When Ag3 F7 Ti1 [R3m] is calculated with PBEsol (remark: doubtful), the hole effective mass mh* harmonically averaged over directions is 3.197 m₀.
We ran r2SCAN on Al7 As4 Sb3 [R3m] and found that its hole effective mass mh* harmonically averaged over directions is 0.295 m₀.
When Br1 Cl3 Cs1 Nb1 O1 [P1] is calculated with TPSS (remark: doubtful), the hole effective mass mh* harmonically averaged over directions is 2.813 m₀.
When Au1 F6 Sb1 [R3̄] is calculated with TASK (remark: doubtful), the hole effective mass mh* harmonically averaged over directions is 5.261 m₀.
We ran r2SCAN on ZrAuAl [F-43m] and found that its hole effective mass mh* harmonically averaged over directions is 0.303 m₀.
We ran PBEsol on Na1 O3 Zr1 [C2/m] (remark: doubtful) and found that its hole effective mass mh* harmonically averaged over directions is 5.895 m₀.
When Be1 Se1 Sn1 Te1 [P6₃mc] is calculated with rVV10, the hole effective mass mh* harmonically averaged over directions is 0.307 m₀, the Hill shear modulus is 14.31 GPa, the Hill Young's modulus EH is 36.87 GPa, the elastic stiffness coefficient c11 is 84.92 GPa and the elastic stiffness coefficient c12 is 24.06 GPa.
We ran PBEsol on Ba6 S3 Se5 Zr1 [Fmm2] and found that its hole effective mass mh* harmonically averaged over directions is 0.715 m₀, its Hill shear modulus is 22.69 GPa, its Hill Young's modulus EH is 57.25 GPa, its maximum zone-centre vibrational frequency of the computational cell is 257.2 cm⁻¹, its mixing energy relative to Ba₆ZrS₈ and Ba₆ZrSe₈ in the Fm3̄m structure is 9.612 meV/atom and its ν (Hill average) is 0.261.
When BaSrBiTaO6 [Cm] is calculated with r2SCAN, the hole effective mass mh* harmonically averaged over directions is 0.482 m₀ and the maximum zone-centre vibrational frequency of the computational cell is 768.1 cm⁻¹.
We ran PBEsol on ordered Sr₁.₅Ca₀.₅SO [P4/mmm] and found that its hole effective mass mh* harmonically averaged over directions is 0.751 m₀, its Hill shear modulus is 43.95 GPa, its Hill Young's modulus EH is 107.8 GPa, its maximum zone-centre vibrational frequency of the computational cell is 326.3 cm⁻¹, its ν (Hill average) is 0.227 and its aggregate compressional wave velocity VP is 5.688 km/s.
We ran MS2 on Co3 Ir1 Sb4 Se3 Te1 [R3] and found that its hole effective mass mh* harmonically averaged over directions is 0.306 m₀.
When Fr2TlInI6 [Fm-3m] is calculated with r2SCAN+SOC, the hole effective mass mh* harmonically averaged over directions is 0.549 m₀.